DFT results

compound, symmetry, theory, result
CsThS2F, P21/m, hybrid DFT (HSE06), calculated band gap 3.90 eV
La3YSe4, Cmmm, r²SCAN+rVV10, volume 27.0 Å³/atom